## monoclinic ordered CdS0.25Se0.75 in Pm, No. 6, -1.6% isotropic strain within the (001) plane
PET-OMat-S (machine-learned potential) results
V/N: 28 Å³/atom